{"formula": "RbBi5Nb4O18", "sg": "No. 8", "xc": "r²SCAN+rVV10", "calculated density [g cm⁻³]": 7.70, "decomposition energy (negative if stable) [meV atom⁻¹]": 7, "energy of cohesion [eV per atom]": 5.53}
{"formula": "Rb2AgNbSe4", "sg": "No. 70", "xc": "an optimally tuned hybrid with spin-orbit coupling", "calculated Eg [eV]": 3.27}
{"formula": "Rb24La7WSb16O48", "sg": "No. 8", "xc": "r2SCAN meta-GGA", "calculated density [g cm⁻³]": 4.83, "decomposition energy (negative if stable) [meV atom⁻¹]": 45, "energy of cohesion [eV per atom]": 4.47}
{"formula": "γ-Ti3O5", "xc": "r²SCAN+U", "modulus of rigidity (G) [GPa]": 87, "tensile modulus [GPa]": 227}
{"formula": "Sr2PbN2", "sg": "No. 135", "xc": "r2SCAN meta-GGA", "modulus of rigidity (G) [GPa]": 41, "tensile modulus [GPa]": 101}
{"formula": "K3GeTe3", "sg": "No. 15", "xc": "r2SCAN meta-GGA", "clamped-ion permittivity ε∞ computed with the r2SCAN functional": 5.22}
{"formula": "Zr4GeN2", "sg": "No. 63", "xc": "r2SCAN meta-GGA", "modulus of rigidity (G) [GPa]": 96, "tensile modulus [GPa]": 245}
{"formula": "Ca5Co3Si4O16", "sg": "No. 2", "xc": "r²SCAN+U", "calculated lowest direct bandgap [eV]": 3.64}